{"formula": "Al2In4ScYN8", "sg": "Fmm2", "xc": "DFT (PBE)", "remark": "doubtful: the cell and its end members may not have kept one structure", "enthalpy of mixing ΔH_mix from the Pmm2 end members ScIn2AlN4 and YIn2AlN4 [meV per atom]": 2.434}